According to rev-vdW-DF2//r2SCAN+rVV10, the reaction Ru(dmbd)(CO)3 → C9H9O3Ru* + H* (by C-H scission; Ru(dmbd)(CO)3 = tricarbonyl(2,3-dimethylbutadiene)ruthenium) at a full inhibitor layer of bis(dimethylamino)dimethylsilane (bound by SiMe2(NMe2)2 → SiC6H17N2* + ½ H2; 1.9 per nm²) on clean (0001) surface of ruthenium (surface cell area 1.57 nm²) (remark: not checked against measurements; an unconfirmed saddle; the inhibitors move aside, over an unknown barrier) has a ΔE‡ relative to the separated reactants of 0.97 eV, an activation barrier from the adsorbed state of 1.41 eV and a TS energy on the inhibited surface relative to that on the uninhibited surface, each at its best site of 4.15 eV.
At the rev-vdW-DF2//r2SCAN+rVV10 level, the reaction Ru(chd)(CO)3 → Ru(chd)(CO)2* + CO (Ru(chd)(CO)3 = tricarbonyl(1,3-cyclohexadiene)ruthenium) at a full inhibitor layer of acetic acid (bound by AcOH + OH* → C2H3O2* + H2O; 3.4 per nm²), less one molecule per cell, on amorphous SiO2 with 4.1 OH per nm² (1.45 nm² cell) (remark: not checked against measurements; one patch of a glass that a learned potential made; the slab has a lower form) shows a ΔE‡ relative to the separated reactants of 1.05 eV, an activation barrier from the adsorbed state of 1.62 eV, a TS energy on the inhibited surface relative to that on the uninhibited surface, each at its best site of 0.06 eV, a reaction energy before product desorption, relative to the separated reactants of 0.90 eV and a ΔE, separated reactants → separated products of 1.04 eV.
According to r2SCAN+rVV10, the reaction [C2H5O]* + Mo(PhEt)2 → [C2H5O]Mo(PhEt)* + PhEt (Mo(PhEt)2 = bis(ethylbenzene)molybdenum) at a full inhibitor layer of ethanol (bound by EtOH → C2H5O* + ½ H2; 6.7 per nm²) on bare W(110) (1.48 nm² cell) (remark: not checked against measurements; from a constrained structure, not a true saddle; its electronic state is in doubt) has a ΔE‡ relative to the separated reactants of 5.09 eV and an activation barrier from the adsorbed state of 5.82 eV.
At the optB88-vdW//r2SCAN+rVV10 level, the reaction [C6H4N3]* + MoCl5 → Cl* + [C6H4N3]MoCl4 at a full inhibitor layer of benzotriazole (bound by benzotriazole + NH2* → C6H4N3* + NH3; 3.4 per nm²), less one molecule per cell, on a-Si3N4 slab terminated by NH2 (4.3 nm⁻²) and NH (4.3 nm⁻²) (surface cell area 1.16 nm²) (remark: not checked against measurements; its edge-sharing tetrahedra may be unusually reactive; one patch of a glass that a learned potential made; the slab has a lower form) shows a ΔE‡ relative to the separated reactants of -0.45 eV, an activation barrier from the adsorbed state of 0.99 eV, a reaction energy before product desorption, relative to the separated reactants of -0.98 eV and a ΔE, separated reactants → separated products of 0.37 eV.